Calculated properties

Formula	Space group	Method	Remark	Formation energy referenced to the F-43m phases of BN and AlN [meV/atom]
AlBN2	P-4m2	rSCAN	doubtful: the cell and its end members may not have kept one structure	349.3